DFT results

Mg2TeSe (space group P-4m2) by r2SCAN+D3(BJ) (remark: doubtful: it includes the strain energy of another functional's geometry) → excess enthalpy over a mechanical mixture of F-43m MgTe and F-43m MgSe 20.11 meV per atom